formula & space group & case & functional & surface energy σ [J/m^2] \\
\hline
Ru4SiV3(10-11) surface & R-3m, no. 166 & - & r²SCAN & 2.69 \\
ScAsS & Pnma & (100) surface & r2SCAN+rVV10 & 0.77 \\
Nb36PtSi23(110) surface & Pmm2, no. 25 & - & r²SCAN & 2.23 \\
RhRuSc2(331) surface & Fm-3m, no. 225 & - & r2SCAN+rVV10 & 2.44 \\
Mo3NPt2(211) surface & P4132, no. 213 & - & r²SCAN & 2.71 \\
CuFeGe2Ni(10-12) surface & P3m1, no. 156 & - & r²SCAN & 1.29 \\
AlCoO3(103) surface & P21/m, no. 11 & spin polarisation off & r2SCAN+U+rVV10 & 0.97 \\
arsenopyrite-type AsRuS(001) surface & - & - & r²SCAN & 1.25 \\
KO6SrTa2(001) surface & P4/mmm, no. 123 & - & GGA-PBEsol & 1.05 \\
Ag2Au2Ba5(310) surface & Cmce, no. 64 & - & r²SCAN & 0.45 \\
Y4Te3S2 & C2/m & (101) surface & r²SCAN & 0.48 \\
fct FePt(100) surface & - & - & r²SCAN & 2.26 \\